cubic Cu$_{2}$MnIn (Fm$\bar{3}$m) / revPBE+D3 / formation energy: 0.10 eV/atom
Li2GeO3 (Cmc21) / vdW-DF3-opt2 / formation energy: -2.12 eV/atom